Simulation summary

rev-vdW-DF2 gives the reaction MoCl4* + BH2* → MoCl3* + BH2Cl* on Mo(321) (remark: this method missed its lab check; the barrier may be too low, as DFT didn't follow the whole path; a much lower path may exist; only an estimate, as no saddle converged; a reactant or product has no intact minimum) a barrier height from the separately adsorbed reactants of 2.00 eV.

optB88-vdW//rev-vdW-DF2 predicts that the surface reaction CH₂NC(CH₃)NC* + O* ⟶ CHNC(CH₃)NC* + OH* on the Rh(111) slab (remark: the same calculation in rev-vdW-DF2 missed its lab check) has a barrier height from the separately adsorbed reactants of 1.09 eV.

rev-vdW-DF2 predicts that the reaction RuO(OH)* + H* → RuO* + H2O* on Ru(10-11) (remark: this method missed its lab check; the saddle is only one stage's, and another may be higher; DFT didn't follow the whole path) has a barrier height from the separately adsorbed reactants of 1.20 eV.